Simulation summary

Ge1 O4 Sn1 in Cmmm, (100) in-plane biaxial strain of -1.2% by TPSS => theoretical band gap 1.2 eV
MgCoIr2B in P4/mmm by PET-OMat-S (machine-learned potential) => bulk modulus B 178 GPa